Calculated properties

crystal & space group & functional & remark & result \\
\hline
ε-Co$_3$N & - & DFT-r2SCAN & metallic, and in good metals electrons carry most of the heat & bulk modulus divided by modulus of rigidity 2.12; longitudinal acoustic velocity 6.35 km/s; transverse elastic wave velocity v$_t$ 3.42 km/s; mean acoustic wave velocity 3.82 km/s; characteristic Debye temperature Θ 533 K; minimum phonon thermal conductivity 1.6 W/(m·K) \\
C$_6$H$_{10}$Cl$_2$N$_4$ & P2$_1$/c, monoclinic & r2SCAN+rVV10 shifted to the HSE06 gap & - & RI at 589 nm (along a) 1.86; refractive index at 589 nm normal to the ab plane 1.93; b-axis refractive index at 589 nm 2.94 \\
Y$_3$Co$_2$Al$_5$ & P4/mbm, tetragonal & DFT-r2SCAN & - & average Bader volume of Y 16.2 Å^3; average Bader volume of Co 24.3 Å^3; average Bader volume of Al 17.7 Å^3 \\
BaLaNiS₃ & Cmcm & r2SCAN+rVV10 & - & elastic shear modulus 23.3 GPa; E 61.0 GPa; Poisson's ratio 0.31; mass per unit volume 4.87 g cm⁻³; bulk modulus (K) 51.4 GPa; universal anisotropy 3.5 \\
Rb$_2$PuO$_3$ & C2/m, monoclinic & DFT-r2SCAN & - & ΔH$_f$ -2.48 eV/atom \\
LuZn3N3 & P63/mmc & DFT-r2SCAN & - & m$_e$* (∥ ab) 0.14 m₀; c-axis electron effective mass 0.17 m₀ \\
Ba3Rh2MoO9 & P63/mmc & DFT-r2SCAN & - & electron effective mass 7.80 m₀ \\
Ra$_2$CaSeO$_6$ & Fm$\bar{3}$m, cubic & DFT-r2SCAN & - & number of 4p electrons per selenium atom in filled states 1.4; Se 4p-band center vs. VBM (occupied states) -5.71 eV; number of 2p electrons per oxygen atom in filled states 5.2; O 2p-band center vs. VBM (occupied states) -1.91 eV \\